Calculated properties

Compound & Symmetry & System & Functional & γ_surf [J m-2] \\
\hline
Sr₅Sb₂O₂ & Ima2, #46 & (010)-oriented surface & r2SCAN & 0.64 \\